When the reaction O-H* + TaCl5 → O-TaCl4* + HCl (first ligand exchange) on hydroxylated hexagonal La2O3(0001), with 10.0 OH per nm² (1.20 nm² cell) is calculated with r2SCAN+rVV10 (remark: the saddle covers only a later part of the step; the saddle may be that of another motion), the q_Bader of the reacting Ta atom at the TS is 2.63 e and the q_Bader of the reacting Cl atom at the TS is -0.33 e.